First-principles data

According to DFT-r2SCAN, an Ag$_{i}$ center in baddeleyite-type HfO$_{2}$ (μ$_{tot}$(q = 0) = 1 μB, μ$_{tot}$(q = -1) = 0 μB) (remark: one charge is never the lowest (negative U); the host also self-traps holes; such values missed their lab check) has a full width at half maximum of the emission band at 0 K for hole capture at charge -1 of 0.47 eV.
At the ωB97M-V/SMD//B3LYP-D4 level, the aqueous cleavage of the Si-N bond of Si(OH)3-NH2 (a cluster model of silicon nitride) by acid hydrolysis with H3O⁺ (3 further explicit waters, etchant at 1 mol/L, associative path) (remark: this method missed its lab check; the change with temperature is unreliable; ωB97M-V's Si-N barriers are far below those from measured etch rates) shows a ΔG‡(80 °C, largest rise from reactants or any earlier minimum) of 29.7 kJ mol⁻¹, a base-10 logarithm of the per-bond Eyring rate in s⁻¹ at 80 °C and an etchant concentration of 1 mol L⁻¹ of 8.5, a ΔG‡(160 °C, largest rise from reactants or any earlier minimum) of 45.2 kJ mol⁻¹ and a base-10 logarithm of the per-bond Eyring rate in s⁻¹ at 160 °C and an etchant concentration of 1 mol L⁻¹ of 7.5.
According to DFT-HSE06, a Hf$_{i}$ center in c-Si (charge +2, spin 1, about C3v symmetry, nucleus: Hf with 10 Si at 2.52 to 2.85 Å, part of the defect and with the most spin) (remark: the ground state is unsure) has an atomic spin population (Voronoi partitioning) of 0.605 electrons, a site-projected net spin of s character (PAW sphere) of 0.003 electrons, a p-orbital spin population in the atom's PAW sphere of 0.005 electrons and a N$_{d}$↑ − N$_{d}$↓ in the atom's PAW sphere of 0.453 electrons.
According to unimolecular rate theory on CCSD(T)//PBE0-D3(BJ), gaseous RuOF2 (10 Pa in 100 Pa N$_{2}$) (remark: the same calculation in ωB97M-V missed its lab check on main-group rates; the fastest channel needs a change of spin, so may be far slower; a ground state's spin is unsure; the program warned about an electronic state) has a decadic logarithm of the maximum total rate coefficient for single-step unimolecular decomposition in s⁻¹ at 100 °C of -42.4, a decadic logarithm of the maximum total rate coefficient for single-step unimolecular decomposition in s⁻¹ at 200 °C of -30.8, a decadic logarithm of the maximum total rate coefficient for single-step unimolecular decomposition in s⁻¹ at 300 °C of -23.3 and a decadic logarithm of the maximum total rate coefficient for single-step unimolecular decomposition in s⁻¹ at 400 °C of -18.0.
According to r2SCAN+rVV10, a Cr atom (in C5CrO5; bonded to 5 C, and to Si and Ni of the surface) of reacted Cr(CO)6 (split into C5CrO5 (on Ni and Si) and CO (on Ni)) on clean NiSi(010) slab (Miller indices referred to the Pnma cell with b shortest) (surface concentration Γ = 0.89 nm⁻²) (remark: the thin slab distorts; the surface is metastable, as it has a lower form; other products may be lower) has a d$_{min}$(Cr–C) of 1.76 Å, a maximum bond distance r$_{max}$(Cr–C) of 2.04 Å, a Cr–Si bond length to the surface of 2.63 Å, a Cr–Ni bond length to the surface of 2.79 Å and a height h above the top non-H atom of the adsorbate-free slab of 2.2 Å.
According to LAK on r2SCAN geometries, an In atom (bonded to 5 O; to 6 O without the defect; 2.69 Å from the defect) at an O vacancy (charge 0; the missing O was bonded to 2 In and 1 Zn; nearest metals In at 2.0 Å, Zn at 2.1 Å, In at 2.6 Å, In at 2.7 Å and Ga at 3.4 Å) in amorphous In-Ga-Zn oxide (In:Ga:Zn = 3:1:1) (remark: such values missed their lab check, which had only other elements; a learned potential made the glass; it may ionize in a larger cell) has a ¹¹⁵In quadrupolar coupling constant C_Q of 160 MHz.
At the rev-vdW-DF2//r2SCAN+rVV10 level, the reaction O-[C4H12NSi]* + Ru(EtCp)(NC4H4) → O-Ru(NC4H4)* + [C4H12NSi]EtCp (Ru(EtCp)(NC4H4) = (ethylcyclopentadienyl)(pyrrolyl)ruthenium) at a full inhibitor layer of bis(dimethylamino)dimethylsilane (bound by SiMe2(NMe2)2 + H* → SiC4H12N* + C2H7N; 2.1 per nm²) on amorphous SiO$_{2}$ surface with an OH density of 4.1 nm⁻² (cell footprint 1.45 nm²) (remark: not checked against measurements; one patch of a glass that a learned potential made; the slab has a lower form) shows a reaction energy to the adsorbed products, relative to the separated reactants of 2.44 eV and a ΔE, separated reactants → separated products of 3.48 eV.
According to DFT-r2SCAN, an O atom (bonded to 2 In and 1 Ga; 1.97 Å from the defect) at an O vacancy holding one H (charge -1; as H on metal; the missing O was bonded to 1 In and 2 Ga; nearest metals Ga at 1.8 Å, In at 2.0 Å, Ga at 2.7 Å, Ga at 3.0 Å and Ga at 3.5 Å) in In-Ga-O in the amorphous phase (In:Ga at. ratio 3:1) (remark: not checked against measurements; a learned potential made the glass; it may ionize in a larger cell; metals trap two of the electrons, and in HSE06 such forms are almost never as stable as charge +1; without the cell's charged background, about 0.2 eV higher per unit of positive charge; with the core hole its sign may differ) has an O 1s XPS binding energy shift (initial-state approximation) referenced to the mean of all O sites in the defect-free film of -0.79 eV and a ΔE$_{B}$(O 1s, initial state) with respect to the same site in the defect-free cell of 0.20 eV.